Simulation summary

We ran the static χ⁽²⁾, static, by perturbation theory on orthorhombic Ca1 Cl3 Tl1 (space group Pnma) and found that its largest static d for like polarisations is 0.00 pm/V and its powder-averaged static d is 0.00 pm/V.
When orthorhombic Ag1 O3 Te1 Tl1 (space group Iba2) is calculated with r2SCAN, static, by perturbation theory, the largest static d for like polarisations is 8.46 pm/V and the powder-averaged static d is 5.32 pm/V.
We ran r2SCAN, static, by perturbation theory on cubic Be4 Na10 O17 Si4 (space group P-43m) and found that its largest static d for like polarisations is 0.31 pm/V and its powder-averaged static d is 0.22 pm/V.
We ran the static χ⁽²⁾, static, by perturbation theory on BaCa2Ti2H14 (space group I4/mmm) and found that its largest static d for like polarisations is 0.00 pm/V and its powder-averaged static d is 0.00 pm/V.
When K3GeO3(NH2) (space group P-1) is calculated with the static χ⁽²⁾, static, by perturbation theory, the largest static d for like polarisations is 0.00 pm/V and the powder-averaged static d is 0.00 pm/V.
When Ba2(NO3)(OH)3 (space group P-62m) is calculated with r2SCAN, static, by perturbation theory, the largest static d for like polarisations is 0.16 pm/V and the powder-averaged static d is 0.11 pm/V.
When monoclinic Au1 H1 K2 O1 (space group P2_1/m) is calculated with the static χ⁽²⁾, static, by perturbation theory, the largest static d for like polarisations is 0.00 pm/V and the powder-averaged static d is 0.00 pm/V.
When tetragonal Ga1 In1 Mg1 Se4 (space group I-4) is calculated with r2SCAN, static, by perturbation theory, the largest static d for like polarisations is 33.70 pm/V and the powder-averaged static d is 24.67 pm/V.
We ran r2SCAN, static, by perturbation theory on tetragonal Au2 F12 Mg1 (space group P-4m2) and found that its largest static d for like polarisations is 0.15 pm/V and its powder-averaged static d is 0.11 pm/V.